| Compound | Symmetry | Case | Theory | Result |
|---|---|---|---|---|
| Tl$_{2}$SeBr$_{6}$ (101) | I4/m | film thickness 5.9 Å | hybrid DFT (HSE06) | ionization potential 7.26 eV |
| CrS$_{2}$ | R3m | ultrathin sheet, 3L | HISS | computed band gap 1.04 eV |
| TaFeB | P$\bar{6}$2m | - | DFT (PBEsol) | density of states within about 0.2 eV of the Fermi level 0.617 states/eV per atom |
| RuPdGa$_{2}$ | Fm$\bar{3}$m | neutral Ga-on-Ru antisite defect (Ga$_{\mathrm{Ru}}$), 32-atom supercell, elemental reference states | PET-OMat-S (machine-learned potential) | formation energy 1.18 eV |